Simulation summary

With PBEsol on HSE06 geometries, we obtain for a single vacancy in silicon (Si) (charge -1, spin 1/2, about C2v symmetry, nucleus: Si with 4 Si at 2.36 to 2.37 Å, 6.12 Å from the atom with the most spin, mean of 2 alike) (remark: not the lowest state that a search found; the ground state is unsure) a spin-up minus spin-down electron count in the atom's Voronoi cell of 0.012 electrons.